Simulation summary

formula & space group & experimental value & theory & ΔE_f [eV/atom] \\
\hline
EuRb4Si2Te6 & #146 & - & DFT-PBE & -0.86 \\
arsenious oxide & #160 & As2O3 (monoclinic (claudetite), P21/c): formation enthalpy = -654.8 kJ/mol (298 K) & r2SCAN+D4 & -1.22 \\
RbCo2F6 & P4/nmm & - & r2SCAN+U & -2.41 \\
In2PdLa & #63 & - & DFT-PBE & -0.67 \\
BiSrO2Cl & #11 & - & r2SCAN+rVV10 & -2.28 \\
GeAsS & #156 & - & r2SCAN+D4 & -0.14 \\
HfMgYLaO6 & #4 & - & DFT-r2SCAN & -3.63 \\
AgLi7 & #65 & - & DFT-r2SCAN & -0.05 \\
double perovskite OsCrCa2O6 & - & - & DFT-r2SCAN & -2.44 \\
GdPt6Tl & Fm-3m & - & DFT-r2SCAN & -0.50 \\
UAsS & #129 & - & DFT-PBEsol & -1.12 \\
YFe4Co8 & I4/mmm & - & DFT-r2SCAN & -0.10 \\